Calculated properties

[r²SCAN] Au₄Cd₂La₅Y (I4mm, #107): electronic density of states near the Fermi level (within about 0.4 eV) = 0.858 states/eV per atom
[LDA] Ga₂HfPt₄Y (P-6m2, #187): ΔE_f = -1.04 eV/atom
[HSE06] Ag₂As₂BrH₆I (Pm, #6): computed direct gap E_g,dir = 3.100 eV
[r2SCAN+rVV10] AgAlCoNi (Pmm2, #25): volume per atom = 13.1 Å3/atom
[PBEsol+D3(BJ)] post-perovskite MgO₃Si (remark: doubtful: it includes the strain energy of another functional's geometry): ΔE_f = -2.77 eV/atom; vs experiment: MgO3Si (enstatite, Pbca): formation enthalpy -1548.9 kJ/mol (298 K)
[GGA-PBEsol] Ag₃Au₃Fr₂S₄ (P-1, #2): bulk modulus B = 12 GPa
[rev-vdW-DF2] CsKPdGe2 (P-6m2): volume per atom = 43.6 Å3/atom
[MACE-MPA-0 (machine-learned potential)] PtNi2Zn (I-4m2): ΔE_f = -0.23 eV/atom
[r²SCAN] AlMgPt₆ (Fm-3m, #225): lowest optical-branch frequency at the BZ center (negative for an imaginary mode) = 50.10 cm-1
[GGA-PBEsol] P₃Sc₄Se (I4/mmm, #139): elastic stiffness coefficient c33 = 240.3 GPa, elastic stiffness coefficient c44 = 52.58 GPa, ν_H = 0.222, v_L (polycrystal) = 7.028 km/s, transverse acoustic velocity v_T in polycrystalline form = 4.202 km/s, Debye temperature (elastic) = 524.0 K
[HSE06] Al₂AuCuS₄ (I-4, #82): effective mass of electrons = 0.22 m_0
[GGA-PBEsol] AgLiTe (F-43m, #216): unit cell dimension a = 6.424 angstrom, crystallographic density D_x = 6.073 g cm⁻³, average distance from each atom to its closest neighbor = 2.782 angstrom
[Vashishta (force field)] zinc-blende CSi, sheared by +2.25% between the [110] and [001] axes: strain energy per atom = 2.237 meV atom⁻¹, shear component of the stress tensor = 3.075 GPa
[r2SCAN+rVV10] CoV₅ (P4/mmm, #123): computed band gap = 0.00 eV
[LDA] Br₄ClIIn₄Rb₂ (Cmmm, #65): effective mass of electrons = 0.32 m_0
[GGA-PBEsol] AuLaO₂ (R-3m, #166): computed band gap = 2.42 eV